First-principles data

TaMoN2 in Pmm2, orthorhombic, Ta_{Mo}^{0}, 32-atom cell; DFT-PBE; density of states within about 0.4 eV of the Fermi level: 0.375 states/eV per atom
ZrTiSi2 in Pmn21, orthorhombic; DFT-PBEsol; density of states within about 0.4 eV of the Fermi level: 0.367 states/eV per atom